Computed values

wurtzite ZnO (P63mc), Na on Zn's site next to interstitial Li, charge 0, Cs symmetry
functional: HSE06 at r²SCAN's lattice
remark: the structure may be metastable in r2SCAN
average distance between the defect Li atom and 2 neighboring O atoms: 1.856 Å